DFT results

According to r2SCAN meta-GGA, MoN [P6₃/mmc] has a room-temperature resistivity of 19 μΩ-cm.
According to anisotropic Eliashberg theory in PBEsol, SrHg [Pm-3m] has a Tc obtained by solving the anisotropic Eliashberg equations of 0.0 K.